Simulation summary

crystal  symmetry  method  remark  result
AsLi2PZn2  Cm, monoclinic  r2SCAN+D3(BJ)-ATM  -  hole mass (harmonic mean over directions) 0.224 m_e; energy of mixing from LiZnAs and LiZnP in the P63mc structure 3.446 meV/atom
Al4GaP5  Imm2, orthorhombic  DFT (PBEsol)  -  hole mass (harmonic mean over directions) 0.317 m_e; shear modulus (Hill average) 46.96 GPa; Young's modulus (Hill average) 119.3 GPa; Poisson's ratio (Hill average) 0.270; Vickers hardness (empirical estimate) 7.091 GPa
BePRb  P6_3/mmc, hexagonal  LMBJ  -  hole mass (harmonic mean over directions) 0.514 m_e
Br2Cl4HfRb2  I4/mmm, tetragonal  GAM  doubtful  hole mass (harmonic mean over directions) 1.578 m_e
Cd5Se4Te2Zn  Cm, monoclinic  r2SCAN meta-GGA  -  hole mass (harmonic mean over directions) 0.273 m_e
AlInTe4Zn  I-4, tetragonal  SCAN  -  hole mass (harmonic mean over directions) 0.272 m_e
GaAl2B2As5  R3m  r2SCAN meta-GGA  -  hole mass (harmonic mean over directions) 0.196 m_e
F6HfSr  R-3m, rhombohedral  r2SCAN+rVV10  doubtful  hole mass (harmonic mean over directions) 2.876 m_e
As2Bi4S3  P-3m1, trigonal  DFT-LDA  doubtful  hole mass (harmonic mean over directions) 0.202 m_e
CdK2SiTe4  I-42m, tetragonal  DFT (PBEsol)  doubtful  hole mass (harmonic mean over directions) 0.649 m_e
CaK2STe2Zn  Cm, monoclinic  r2SCAN meta-GGA  -  hole mass (harmonic mean over directions) 0.777 m_e
Au4Cs3Rb  Pm-3m, cubic  r2SCAN-L  -  hole mass (harmonic mean over directions) 0.628 m_e
Br6MnPt  R-3, rhombohedral  HSE06 hybrid DFT  not the ground state; doubtful  hole mass (harmonic mean over directions) 1.571 m_e
BaCaClP  R3m, rhombohedral  WC+SOC  -  hole mass (harmonic mean over directions) 0.875 m_e
Al2CdTe4  P-42m, tetragonal  HLE16  doubtful  hole mass (harmonic mean over directions) 1.024 m_e
Al3As2InSb2  Cm, monoclinic  DFT-LDA  -  hole mass (harmonic mean over directions) 0.189 m_e
LiNTeTh  R-3m, rhombohedral  WC  -  hole mass (harmonic mean over directions) 0.607 m_e
Cs2AuAlH6  Cm  r2SCAN meta-GGA  -  hole mass (harmonic mean over directions) 1.445 m_e; shear modulus (Hill average) 4.29 GPa; Young's modulus (Hill average) 11.23 GPa; Poisson's ratio (Hill average) 0.308; longitudinal speed of sound in a polycrystal 1.985 km/s
Pb3Se4Zn  I-42m, tetragonal  r2SCAN meta-GGA  -  hole mass (harmonic mean over directions) 0.527 m_e
MgO6TeTi  P312, trigonal  DFT (PBEsol)  doubtful  hole mass (harmonic mean over directions) 2.420 m_e
Al2SnO5  Cmcm  DFT-LDA  doubtful  hole mass (harmonic mean over directions) 2.129 m_e
K2Mg3P4Pb  C222, orthorhombic  r2SCAN meta-GGA  doubtful  hole mass (harmonic mean over directions) 0.688 m_e
Na2PbHgCl6  R3  DFT-LDA  -  hole mass (harmonic mean over directions) 1.408 m_e
CdMgTe4Zn2  Pm, monoclinic  r2SCAN meta-GGA  -  hole mass (harmonic mean over directions) 0.309 m_e